DFT results

Calculations on InGa2Al2N5 (R3m) with SevenNet-l3i5 (machine-learned potential) yield a lowest optical phonon frequency at Γ (imaginary shown as negative) of 72.25 cm^-1.
With PBEsol, we obtain for Si3C2 (Cm) (+1.6% biaxial strain in the (001) plane, other dimensions held) a lowest optical phonon frequency at Γ (imaginary shown as negative) of 154.1 cm^-1.
With AM05, we obtain for Cu2ZnBr4 (P-42m) a lowest optical phonon frequency at Γ (imaginary shown as negative) of 46.79 cm^-1.
With MACE-MPA-0 (machine-learned potential), we obtain for PdAuNiSn2 (P3m1) (ε_biax = +1% in the (10-10) plane, all other strains zero) a lowest optical phonon frequency at Γ (imaginary shown as negative) of 50.94 cm^-1.
With PBEsol, we obtain for Rb2InBiI6 (R-3) (lattice parameters set to Cs2InBiI6 values) a lowest optical phonon frequency at Γ (imaginary shown as negative) of 23.19 cm^-1.
Calculations on VFe4AlSi2 (R-3m) with vdW-DF3-opt2 yield a lowest optical phonon frequency at Γ (imaginary shown as negative) of 192.4 cm^-1.
Calculations on HfZrTa2V4Ge4 (I4mm) with r²SCAN yield a lowest optical phonon frequency at Γ (imaginary shown as negative) of 83.16 cm^-1.
Calculations on AgHg2AlTe4 (I-42m) (3 GPa) with PBEsol yield a lowest optical phonon frequency at Γ (imaginary shown as negative) of 13.45 cm^-1.